[ωB97M-V/SMD//B3LYP-D4] first transition state in the aqueous cleavage of the Si-Si bond of Si(SiH3)2(OH)-SiH3 (a cluster model of silicon) by F⁻, no further explicit waters, etchant at 1 mol/L, associative path; at this point: Si-F forms: Si(central)–Si(leaving) Wiberg index = 0.94, IAO partial charge of the central Si = 0.62 e, leaving-silicon IAO charge = 0.36 e, Wiberg bond order (WBO) of the forming silicon–fluorine bond = 0.12
[ωB97M-V/SMD//B3LYP-D4] second transition state in the aqueous cleavage of the Si-Si bond of Si(OH)3-SiH3 (a cluster model of silicon) by HF2⁻, 1 further explicit water, etchant at 1 mol/L, associative path; at this point: Si-Si breaks and 3 H transfers: Si(central)–Si(leaving) Wiberg index = 0.18, IAO partial charge of the central Si = 1.94 e, leaving-silicon IAO charge = -0.29 e
[ωB97M-V/SMD//B3LYP-D4] first transition state in the aqueous cleavage of the Si-Si bond of SiH2(SiH3)-SiH3 (a cluster model of silicon) by F⁻, 1 further explicit water, etchant at 1 mol/L, associative path; at this point: Si-F forms: Si(central)–Si(leaving) Wiberg index = 0.92, IAO partial charge of the central Si = 0.37 e, leaving-silicon IAO charge = 0.27 e, Wiberg bond order (WBO) of the forming silicon–fluorine bond = 0.15
[ωB97M-V/SMD//B3LYP-D4] first intermediate in the aqueous cleavage of the Si-Si bond of SiH2(OH)-SiH2PH2 (a cluster model of phosphorus-doped silicon) by HF2⁻, 3 further explicit waters, etchant at 1 mol/L, associative path; at this point: adduct: Si(central)–Si(leaving) Wiberg index = 0.93, IAO partial charge of the central Si = 0.92 e, leaving-silicon IAO charge = 0.31 e, WBI of the newly formed Si–F bond = 0.41
[ωB97M-V/SMD//B3LYP-D4] first transition state in the aqueous cleavage of the Si-Si bond of Si(SiH3)(OH)2-SiH3 (a cluster model of silicon) by HF2⁻, 3 further explicit waters, etchant at 1 mol/L, associative path; at this point: Si-F forms and 2 H transfers: Si(central)–Si(leaving) Wiberg index = 0.93, IAO partial charge of the central Si = 1.09 e, leaving-silicon IAO charge = 0.34 e, Wiberg bond order (WBO) of the forming silicon–fluorine bond = 0.18
[ωB97M-V/SMD//B3LYP-D4] second intermediate in the aqueous cleavage of the Si-Si bond of SiF3-SiH3 (a cluster model of silicon) by F⁻, 3 further explicit waters, etchant at 1 mol/L, associative path; at this point: adduct: Si(central)–Si(leaving) Wiberg index = 0.83, IAO partial charge of the central Si = 1.67 e, leaving-silicon IAO charge = 0.21 e, WBI of the newly formed Si–O bond = 0.37
[ωB97M-V/SMD//B3LYP-D4] the second transition state in the aqueous cleavage of the Si-Si bond of SiH2(SiH3)-SiH3 (a cluster model of silicon) by NH2O⁻, 3 further explicit waters, etchant at 1 mol/L, associative path; at this point: Si-Si breaks: Si(central)–Si(leaving) Wiberg index = 0.05, IAO partial charge of the central Si = 0.80 e, leaving-silicon IAO charge = -0.29 e
[ωB97M-V/SMD//B3LYP-D4] first intermediate in the aqueous cleavage of the Si-Si bond of SiH(OH)2-SiH3 (a cluster model of silicon) by OH⁻, 3 further explicit waters, etchant at 1 mol/L, associative path; at this point: adduct: Si(central)–Si(leaving) Wiberg index = 0.87, IAO partial charge of the central Si = 1.27 e, leaving-silicon IAO charge = 0.24 e